DFT results

tetragonal Al8Mn4Y (I4/mmm), neutral yttrium-on-aluminum antisite (Y_Al) (12-fold site), supercell of 26 atoms; DFT (r2SCAN); electronic density of states near the Fermi level (within about 0.4 eV): 0.620 states/eV per atom
Fe5Co3B8 (Cm), Cu substituting for Fe (site 2 of 4), 1 in 10; DFT (PBEsol); electronic density of states near the Fermi level (within about 0.4 eV): 0.714 states/eV per atom; spin polarization near EF: -43.67 %; net spin magnetic moment per cell: 6.929 Bohr magnetons; maximum spin magnetic moment on a single atom: 1.081 Bohr magnetons
Ca3Mg7Ag4 (C2/m), In substituting for Mg (site 2 of 4), 1 in 21; DFT (PBEsol); electronic density of states near the Fermi level (within about 0.4 eV): 0.525 states/eV per atom
tetragonal Sn2Ag2Ba (I4/mmm), lanthanum-for-barium substitution (La_Ba), site fraction 1/5; hybrid DFT (HSE06); electronic density of states near the Fermi level (within about 0.4 eV): 0.319 states/eV per atom
trigonal In3Ag3Ni4 (P-3m1), neutral missing nickel atom (V_Ni) (site 2 of 2), supercell of 30 atoms; TM; electronic density of states near the Fermi level (within about 0.4 eV): 0.583 states/eV per atom
trigonal NbTaHfN3 (P3m1), neutral interstitial oxygen atom (O_i), supercell of 48 atoms; DFT (r2SCAN); electronic density of states near the Fermi level (within about 0.4 eV): 0.272 states/eV per atom
tetragonal Mo5VTa6C2N6 (P4mm), intermediate pair; rMS-RPBEl; electronic density of states near the Fermi level (within about 0.4 eV): 0.442 states/eV per atom
cubic NiTi2 (Fd-3m), molybdenum-for-titanium substitution (Mo_Ti) (6-fold site), site fraction 1/16; DFT (PBEsol); electronic density of states near the Fermi level (within about 0.4 eV): 1.427 states/eV per atom